Calculated properties

the aqueous conversion of [Ce(C3H5O3)(H2O)7]²⁺ (tricapped trigonal prismatic, doublet, ligand bound by 1 alcohol OH and 1 carboxyl O, protonated at coordinated alcohol O) to [Ce(C3H5O3)(H2O)8]²⁺ (capped square antiprismatic, doublet, ligand bound by 1 carboxyl O, protonated at alcohol O), balanced by liquid water; ligand, in any protonation state: L-lactate by LC-ωPBE-D3(BJ)/SMD//B3LYP-D4 with no outer waters (remark: not checked against measurements) → standard Gibbs energy change at 25 °C 13.4 kJ mol⁻¹
the aqueous conversion of [Y(SO4)(OH)(H2O)6] (dodecahedral, singlet, ligand bound by 1 sulfuryl O) to [Y(SO4)(OH)(H2O)4] (pentagonal bipyramidal, singlet, ligand bound by 2 sulfuryl O), balanced by liquid water; ligand, in any protonation state: sulfate by ωB97M-V/SMD//B3LYP-D4 with no outer waters (remark: not checked against measurements) → standard Gibbs energy change at 25 °C -1.1 kJ mol⁻¹
aqueous conversion of [Bi(NO3)(OH)(H2O)5]⁺ (distorted pentagonal bipyramidal, singlet, ligand bound by 1 O) to [Bi(NO3)(OH)(H2O)3]⁺ (square pyramidal, singlet, ligand bound by 1 O), balanced by liquid water; ligand, in any protonation state: nitrate by LC-ωPBE-D3(BJ)/SMD//B3LYP-D4 with no outer waters (remark: not checked against measurements) → standard Gibbs energy change at 25 °C -13.9 kJ mol⁻¹
aqueous conversion of [Sc(C6H5O7)(OH)(H2O)3]⁻ (capped trigonal prismatic, singlet, ligand bound by 1 alcohol OH and 2 carboxyl O, protonated at coordinated alcohol O) to [Sc(C6H5O7)(OH)(H2O)2]⁻ (octahedral, singlet, ligand bound by 1 alcohol OH and 2 carboxyl O, protonated at coordinated alcohol O), balanced by liquid water; ligand, in any protonation state: citrate by ωB97M-V/SMD//B3LYP-D4 with 12 explicit outer waters and a learned potential's vibrations (remark: not checked against measurements; unsure by about 10 kJ/mol) → standard Gibbs energy change at 25 °C 7.0 kJ mol⁻¹
the aqueous conversion of [Ni(CH2N5)2(OH)(H2O)3]⁻ (octahedral, triplet, ligand bound by 2 ring N) to [Ni(CH2N5)2(OH)(H2O)]⁻ (square planar, singlet, ligand bound by 2 ring N), balanced by liquid water; ligand, in any protonation state: 5-aminotetrazolate by r²SCAN-D4/SMD//B3LYP-D4 with no outer waters (remark: not checked against measurements; a species may have a lower form) → standard Gibbs energy change at 25 °C 18.9 kJ mol⁻¹
the aqueous conversion of [Mg(C4H3O6)(H2O)4]⁻ (octahedral, singlet, ligand bound by 1 alcohol O and 1 alcohol OH, protonated at coordinated alcohol O) to [Mg(C4H3O6)(H2O)3]⁻ (octahedral, singlet, ligand bound by 1 alcohol O, 1 alcohol OH and 1 carboxyl O, protonated at coordinated alcohol O), balanced by liquid water; ligand, in any protonation state: L-tartrate by r²SCAN-D4/SMD//B3LYP-D4 with no outer waters (remark: not checked against measurements) → standard Gibbs energy change at 25 °C -3.2 kJ mol⁻¹
the aqueous conversion of [La(C2H7O7P2)(H2O)7]²⁺ (capped square antiprismatic, singlet, ligand bound by 2 phosphoryl O, protonated at alcohol O and phosphoryl O ×3) to [La(C2H7O7P2)(H2O)6]²⁺ (dodecahedral, singlet, ligand bound by 2 phosphoryl O, protonated at alcohol O and phosphoryl O ×3), balanced by liquid water; ligand, in any protonation state: 1-hydroxyethane-1,1-diphosphonate by PBE0-D3(BJ)/SMD//B3LYP-D4 with no outer waters (remark: not checked against measurements) → standard Gibbs energy change at 25 °C 4.8 kJ mol⁻¹
aqueous conversion of [TaO(H2SiO4)(OH)3(H2O)]²⁻ (octahedral, singlet, ligand bound by 1 O, protonated at O ×2) to [TaO(H3SiO4)(OH)4]²⁻ (octahedral, singlet, ligand bound by 1 O, protonated at O ×3), balanced by liquid water; ligand, in any protonation state: silicate by ωB97M-V/SMD//B3LYP-D4 with 12 explicit outer waters and a learned potential's vibrations (remark: not checked against measurements; unsure by about 10 kJ/mol) → standard Gibbs energy change at 25 °C 10.0 kJ mol⁻¹
aqueous conversion of [Ba(NH3)(H2O)8]²⁺ (capped square antiprismatic, singlet) to [Ba(NH3)(H2O)6]²⁺ (capped trigonal prismatic, singlet), any H2O consumed or released counted as liquid water by PBE0-D3(BJ)/SMD//B3LYP-D4 with no outer waters (remark: not checked against measurements) → standard Gibbs energy change at 25 °C -2.8 kJ mol⁻¹
aqueous conversion of [Co(C2H4NO2)(OH)(H2O)3]⁺ (octahedral, singlet, ligand bound by 1 amine N and 1 carboxyl O) to [Co(C2H4NO2)(OH)(H2O)3]⁺ (octahedral, quintet, ligand bound by 1 amine N and 1 carboxyl O), ligand, in any protonation state: glycinate by LC-ωPBE-D3(BJ)/SMD//B3LYP-D4 with no outer waters (remark: not checked against measurements) → standard Gibbs energy change at 25 °C 37.3 kJ mol⁻¹
the aqueous conversion of [Ca(C2H4NO2)(OH)(H2O)5] (capped trigonal prismatic, singlet, ligand bound by 1 carboxyl O) to [Ca(C2H4NO2)(OH)(H2O)4] (octahedral, singlet, ligand bound by 1 carboxyl O), balanced by liquid water; ligand, in any protonation state: glycinate by r²SCAN-D4/SMD//B3LYP-D4 with no outer waters (remark: not checked against measurements) → standard Gibbs energy change at 25 °C 12.4 kJ mol⁻¹
the aqueous conversion of [Fe(C2HO4)(H2O)4]⁺ (octahedral, quintet, ligand bound by 2 carboxyl O, protonated at carboxyl O) to [Fe(C2HO4)(H2O)5]⁺ (octahedral, quintet, ligand bound by 1 carboxyl O, protonated at carboxyl O), balanced by liquid water; ligand, in any protonation state: oxalate by LC-ωPBE-D3(BJ)/SMD//B3LYP-D4 with no outer waters (remark: not checked against measurements) → standard Gibbs energy change at 25 °C 18.6 kJ mol⁻¹